{"compound": "vanadium tetraphosphide", "space_group": "C2/c, #15", "method": "rev-vdW-DF2", "shortest P-P interatomic distance [angstrom]": 2.225, "d_min(P-V) [angstrom]": 2.340, "shortest V-V interatomic distance [angstrom]": 3.215}